LAK ΔSCF on r²SCAN geometries gives a Zn atom (neighbours O at 1.94, 1.97, 2.02 and 2.08 Å; nearest metal In at 3.00 Å; 2.35 Å from the defect) at an O vacancy (charge +2; the missing O was bonded to 1 Ga and 3 Zn; nearest metals Zn at 2.4 Å, Zn at 2.5 Å, Zn at 2.6 Å, Ga at 2.7 Å and In at 3.1 Å) in In-Ga-Zn oxide (amorphous, 3:2:1 metal atomic ratio) (remark: not checked against measurements; a learned potential made the glass; without the cell's charged background, about 0.2 eV higher per unit of positive charge) a core-level Zn 2p binding-energy shift (relative to its element's mean in the defect-free film) of 0.22 eV.
rev-vdW-DF2 gives the decomposition of MoO2Cl2* to MoOCl2* + O* over silicon-terminated tetragonal MoSi2(112) with preadsorbed chlorine (8.1 atoms/nm²) (supercell area of 1.24 nm²) (remark: this method missed its lab check on clean surfaces' barriers; the layer has a lower arrangement that the search missed; the surface itself rearranges; the layer rearranges into a higher form than its reference, and a lower one may exist; may include a further rebuilding of the surface; any barrier to entering the layer is left out) an energy of the transition state relative to the gas-phase reactant of -0.75 eV.
ωB97M-V/SMD//B3LYP-D4 predicts that the Si-O bond-breaking step in wet etching of low-k OSG (modeled by the Si(CH3)(OH)2-OSiH3 cluster) by H3PO4 plus H3O⁺ in water (3 more waters included explicitly, 1 mol dm⁻³ etchant with its components already associated, proceeds associatively) (remark: this method missed its lab check) has a Gibbs energy of the reactant complex relative to the separated reactants (25 °C) of 21.6 kJ/mol, a Gibbs energy of the first transition state relative to the separated reactants (Si-O forms and H transfer, 25 °C) of 81.7 kJ/mol, a Gibbs energy of the intermediate relative to the separated reactants (adduct, 25 °C) of 77.6 kJ/mol, a Gibbs energy of the second transition state relative to the separated reactants (Si-O breaks and H transfer, 25 °C) of 83.4 kJ/mol and a Gibbs energy of the product complex relative to the separated reactants (25 °C) of 40.7 kJ/mol.
r²SCAN predicts that an O atom (bonded to 2 In, 1 Ga and 1 Zn; 3.56 Å from the defect) at an O vacancy with one H 2.8 Å away (charge -1; as H on metal; the missing O was bonded to 3 In; the metals nearest to the vacant site are In at 1.6 Å, In at 1.8 Å, In at 2.3 Å, In at 3.2 Å and Ga at 3.6 Å) in In-Ga-Zn oxide (amorphous, 3:1:1 metal atomic ratio) (remark: not checked against measurements; a learned potential made the glass; it may ionize in a larger cell; metals trap two of the electrons, and in HSE06 such forms are almost never as stable as charge +1; without the cell's charged background, about 0.2 eV higher per unit of positive charge; with the core hole its sign may differ) has an initial-state O 1s binding-energy shift (relative to its element's mean in the defect-free film) of 0.27 eV and an initial-state O 1s binding-energy shift (relative to the same atom without the defect) of -0.16 eV.
GGA-PBEsol gives polar orthorhombic (Pca21) HfO2 with Ca on 6.25% of the cation sites and compensating vacancies on 3.12% of the O sites ((111) film at 0% biaxial strain, one quasi-random Hf30Ca2O62 cell, uniform polarization reversal with oxygen crossing the cation planes, through Pbcm) (remark: not checked against measurements) a switching barrier of 156.1 meV per formula unit, an energy of the reversed state relative to the start, with the dopants left in place of 0.0 meV per formula unit and a spontaneous polarization (half the charge switched along c) of 64.5 μC/cm².
r²SCAN predicts that an O atom (bonded to 1 In and 3 Zn; 3.16 Å from the defect) at an O vacancy (charge 0; the missing O was bonded to 1 In and 3 Zn; nearest metals Zn at 1.6 Å, Zn at 1.8 Å, Zn at 1.8 Å, In at 2.6 Å and Zn at 3.1 Å) in amorphous In-Zn oxide (In:Zn = 1:3) (remark: such values missed their lab check; a learned potential made the glass) has a quadrupole coupling C_Q of ¹⁷O of 4.05 MHz and a field-gradient asymmetry η of 0.65.
r²SCAN+rVV10//rev-vdW-DF2 predicts that adsorbed AlH3(N(CH3)3) on Ir(111) bearing 6.8 preadsorbed Cl per nm² (supercell area of 1.03 nm²) (remark: the same calculation in rev-vdW-DF2 missed its lab check on clean surfaces; an adsorbed state may be short-lived; it may split as it lands) has an adsorption energy (negative if bound) of -5.48 eV.
HSE06-D3(BJ)//r²SCAN+rVV10 gives the etch step (*O)SiF3 + H2O(g) → *OH + SiF3(OH)(g) (H2O breaking the last Si-O back bond; once the site has reacted with 2 HF) on amorphous SiO2 with 4.1 F per nm² (at the Si that starts bonded to F at 1.56, F at 1.57, F at 1.57 and O at 1.60 Å, whose 1.60 Å bond breaks, 1.45 nm² cell) (remark: one edge is a state of the slab's back; one patch of a glass that a learned potential made; one site of one small amorphous model; the surface is metastable, as it has a lower form) a lowest unoccupied level of the slab (after the step, with any gaseous product gone, relative to vacuum) of -1.83 eV.
harmonic transition-state theory on r²SCAN+rVV10//rev-vdW-DF2 predicts that the reaction Cu(P(CH3)3)(acac)* → Cu(P(CH3)3)* + acac* on Al-terminated θ-CuAl2(001) precovered with 21.9 Cu per nm² (1.83 nm² cell, acac: acetylacetonate) (remark: the same calculation in rev-vdW-DF2 missed its lab check on clean surfaces' barriers; the surface itself rearranges; a bond is so stretched that an adsorbate may be little more than its pieces; the layer rearranges into a lower form than its reference; an adsorbed state may be short-lived; it may split as it lands; the saddle has no imaginary mode on a rigid slab; counts from the reactant's rearranged layer; the layer is metastable; may be too fast, as any rise to the separated fragments isn't counted) has a log10 of the forward rate constant in s⁻¹ (200 °C) of 8.8, a log10 of the forward rate constant in s⁻¹ (300 °C) of 9.4 and a log10 of the forward rate constant in s⁻¹ (400 °C) of 9.9.
HSE predicts that the complex formed by substitutional Nb on the Zr site and F at an interstitial site in monoclinic ZrO2 [P2_1/c] (charge +1, spin 1/2, about C1 symmetry, nucleus: Zr with 7 O at 2.05 to 2.28 Å, 4.27 Å from the atom with the most spin) (remark: a lower, rearranged state exists; the isotropic part is numerically unsure by about 3 MHz; the isotropic part lacks core polarization) has a principal ⁹¹Zr hyperfine value (smallest in size) of -6.04 MHz, a principal ⁹¹Zr hyperfine value (middle in size) of -6.10 MHz and a principal ⁹¹Zr hyperfine value (largest in size) of -13.7 MHz.
rev-vdW-DF2//r²SCAN+rVV10 predicts that the removal of one surface atom as SiBr(g) on 4H-SiC(000-1), with one H on each top C atom, after replacing 9.2 H per nm² by Br (0.98 nm² cell) (remark: not checked against measurements; a rebuilt layer, which a real surface needn't reach; an upper bound; on the hexagonally stacked one of this polytype's two terraces) has a removal energy (at the easiest site found, with any ligands taken from the surface) of 4.56 eV.
optB86b-vdW on r²SCAN geometries predicts that In on Al's site in OsAl [Pm-3m] (rich limits set by the pure elements or spontaneous vacancies, ignoring other compounds) (remark: not checked against measurements) has a solution energy (Os-rich, In from bulk In) of 1.81 eV and a solution energy (Al-rich, In from bulk In) of 2.54 eV.
HSE predicts that Mg on Al's site next to Mg on Al's site in θ-Al2O3 [C2/m] (charge +1, spin 3/2, on the Al site with 4 O at a mean 1.77 Å and the Al site with 6 O at a mean 1.93 Å, about C1 symmetry, nucleus: O with 3 Al at 1.78 to 1.96 Å, 4.84 Å from the atom with the most spin) has a net p spin on the atom (in its PAW sphere) of 0.208 electrons.
HSE predicts that Y on a lattice site in diamond (C) (charge +2, spin 3/2, about C3v symmetry, nucleus: C with 4 C at 1.52 to 1.55 Å, 2.17 Å from the atom with the most spin, mean of 6 alike) (remark: the ground state is unsure) has an isotropic ¹³C hyperfine coupling a of 11.9 MHz, an axial ¹³C hyperfine coupling b (A∥ = a + 2b) of 2.00 MHz, a net spin on the atom (in its Voronoi cell) of 0.045 electrons, a net s spin on the atom (in its PAW sphere) of 0.006 electrons and a net p spin on the atom (in its PAW sphere) of 0.026 electrons.
r²SCAN on r²SCAN+rVV10 geometries gives the reaction B-C + CH3OH → B-OCH3 + H-C of one molecule with one B-C bond in amorphous SiBCN with 8% H (modelled as Si28B24N54C8H10) (at one 1.65 Å bond picked for a low transition state, with the attacked B bonded to 2 N and 1 C, and the leaving C to 3 B and 1 Si at angles of 103°, 113° and 117° to the bond) (remark: barely checked against measurements; the glass is a bond-switching model; this glass's gap and easiest reactions may be those of defects; probably about 0.2 eV too low, to judge by coupled cluster on molecules) a transition-state energy (relative to the free gas and the empty glass) of 1.27 eV and an activation barrier (from the molecule's lowest state beside the bond) of 1.54 eV.
a collision-limit estimate on PBE0-D3(BJ) predicts that the gas-phase reaction TaCl4(Me-amd) → TaCl3(Me-amd) + Cl (Me-amd: N,N'-dimethylacetamidinato) (remark: not checked against measurements) has a log10 of an upper bound on the high-pressure rate constant in s⁻¹ (200 °C) of -23.7, a log10 of an upper bound on the high-pressure rate constant in s⁻¹ (300 °C) of -16.6 and a log10 of an upper bound on the high-pressure rate constant in s⁻¹ (400 °C) of -11.6.